First-principles data

With r2SCAN, we obtain for NbCuO$_{3}$ (C2/m, No. 12) a formation energy of -2.1 eV per atom.

With r2SCAN, we obtain for ZnCN$_{2}$ (I$\bar{4}$2d, No. 122) a formation energy of -0.1 eV per atom.

With r²SCAN+rVV10, we obtain for Fe$_{2}$CoAsTe$_{5}$ (P$\bar{1}$, No. 2) a formation energy of -0.1 eV per atom.

With r²SCAN+rVV10, we obtain for Co$_{3}$Th$_{3}$Sb$_{4}$ (I$\bar{4}$3d, No. 220) a formation energy of -0.7 eV per atom.

Calculations on BiICl2 (P21/m) with vdW-DF3-opt2 yield a formation energy of -0.9 eV per atom.

With r²SCAN+rVV10, we obtain for GdOI (R$\bar{3}$m, No. 166) a formation energy of -2.9 eV per atom.

With r²SCAN+rVV10, we obtain for AgYTe$_{2}$ (Pnma, No. 62) a formation energy of -1.1 eV per atom.

With r2SCAN, we obtain for Mg$_{2}$Ca$_{3}$Li$_{2}$F$_{12}$ (I4$_{1}$/acd, No. 142) a formation energy of -3.9 eV per atom.

Calculations on half-Heusler SnRhNb with r2SCAN yield a formation energy of -0.6 eV per atom.

Calculations on Zn$_{2}$Rh$_{2}$U (I4/mmm, No. 139) with r2SCAN yield a formation energy of -0.4 eV per atom.

Calculations on Sn$_{2}$InPtAc (P4/nmm, No. 129) with r2SCAN yield a formation energy of -0.7 eV per atom.

Calculations on RuBaGe$_{3}$ (I4mm, No. 107) with r2SCAN yield a formation energy of -0.4 eV per atom.

Calculations on Ba3P2 (R-3c) with r²SCAN+rVV10 yield a formation energy of -1.2 eV per atom. Experiment gives Ba3P2 (phase not stated) a formation enthalpy of -118 kcal/mol (298 K).

With r2SCAN, we obtain for Pb$_{2}$Pt$_{4}$Si (I4/mmm, No. 139) a formation energy of -0.4 eV per atom.

Calculations on BaSrP2O7 (Cmc2_1) with r²SCAN+rVV10 yield a formation energy of -3.0 eV per atom.

Calculations on MgZn2N2 (Pmma) with r2SCAN yield a formation energy of -0.3 eV per atom.